Simulation summary

LDA + Kubo-Greenwood on PBEsol geometries run on NiAl in Pm-3m, randomly placed Zn atoms on Al sites, 11.8 per 100 lattice sites, or 24% of the Al sites, atoms at rest, averaged over directions finished: residual resistivity ρ0 = 3.2 μΩ cm, residual resistivity per unit defect concentration = 0.27 μΩ cm per % of sites
LDA + Kubo-Greenwood on PBEsol geometries run on nickel monosilicide (NiSi) in Pnma, orthorhombic, randomly distributed Rh_Ni substitutional defects, c = 3.1/100 per lattice site, or 6% relative to Ni sites only, static ions, directional average (remark: the extrapolation to zero broadening is over 20% unsure) finished: residual resistivity ρ0 = 10.4 μΩ cm, residual resistivity per unit defect concentration = 3.3 μΩ cm per % of sites
r2SCAN + Kubo-Greenwood on PBEsol geometries run on cobalt disilicide (CoSi₂) in Fm3̄m, cubic, randomly distributed Cl_Co substitutional defects, c = 5.8/100 per lattice site, or 17% relative to Co sites only, static ions, directional average (remark: over 15% unsure, as the sampled cells differ; many defects may have changed form on relaxing; not fully relaxed) finished: residual resistivity ρ0 = 224 μΩ cm, residual resistivity per unit defect concentration = 39 μΩ cm per % of sites
LDA + Kubo-Greenwood on PBEsol geometries run on amorphous Ta72Al18N10, melt-quenched, atoms at rest (remark: the same calculation in r2SCAN missed its lab check on glasses; a learned potential made the glass) finished: residual resistivity ρ0 = 155 μΩ cm
PBEsol + Kubo-Greenwood run on rhodium (Rh) in Fm3̄m, cubic, randomly distributed Ag_Rh substitutional defects, mean over directions with stationary atoms, 5.8 defects for every 100 sites of the host lattice finished: residual resistivity ρ0 = 12.9 μΩ cm, residual resistivity per unit defect concentration = 2.2 μΩ cm per % of sites
LDA + Kubo-Greenwood on PBEsol geometries run on iridium (Ir) in Fm3̄m, cubic, randomly distributed S_Ir substitutional defects, mean over directions with stationary atoms, 2.9 defects for every 100 sites of the host lattice (remark: not fully relaxed) finished: residual resistivity ρ0 = 14.3 μΩ cm, residual resistivity per unit defect concentration = 5.0 μΩ cm per % of sites
LDA + Kubo-Greenwood on PBEsol geometries run on Ru₃₆Ta₅₄C₁₀ in the amorphous state, rapidly cooled from the melt, vibrations excluded (remark: the same calculation in r2SCAN missed its lab check on glasses; a learned potential made the glass) finished: residual resistivity ρ0 = 144 μΩ cm
r2SCAN + Kubo-Greenwood on PBEsol geometries run on ruthenium (Ru) in P6₃/mmc, hexagonal, randomly distributed In_Ru substitutional defects, mean over directions with stationary atoms, 12.0 defects for every 100 sites of the host lattice finished: residual resistivity ρ0 = 78.8 μΩ cm, residual resistivity per unit defect concentration = 6.6 μΩ cm per % of sites
PBEsol + Kubo-Greenwood run on Ni3Al in Pm-3m, randomly placed Ni atoms on Al sites, 5.8 per 100 lattice sites, or 23% of the Al sites, begun with parallel moments, atoms at rest, averaged over directions, two spin channels in parallel (remark: the extrapolation to zero broadening is over 20% unsure; spin mixing could raise it; spin-orbit coupling, which is left out, would probably raise it; functionals differ widely on it; any ferromagnetism of this host is weak, and may not be real) finished: residual resistivity ρ0 = 39.6 μΩ cm, residual resistivity per unit defect concentration = 6.9 μΩ cm per % of sites
PBEsol + Kubo-Greenwood run on zirconium disilicide (ZrSi₂) in Cmcm, orthorhombic, anti-site disordering, S_LRO = 0.76, versus 1 for the ordered crystal and 0 for random site occupancy, static ions, orientational average (remark: not checked against measurements; the lattice partly rebuilt itself on relaxing) finished: residual resistivity ρ0 = 195 μΩ cm
PBEsol + Kubo-Greenwood run on aluminum (Al) in Fm3̄m, cubic, randomly distributed Ni_Al substitutional defects, mean over directions with stationary atoms, 2.9 defects for every 100 sites of the host lattice finished: residual resistivity ρ0 = 4.4 μΩ cm, residual resistivity per unit defect concentration = 1.5 μΩ cm per % of sites
r2SCAN + Kubo-Greenwood on PBEsol geometries run on copper dialuminide (CuAl₂) in I4/mcm, tetragonal, randomly distributed Nb_Al substitutional defects, c = 11.9/100 per lattice site, or 18% relative to Al sites only, static ions, directional average finished: residual resistivity ρ0 = 126 μΩ cm, residual resistivity per unit defect concentration = 11 μΩ cm per % of sites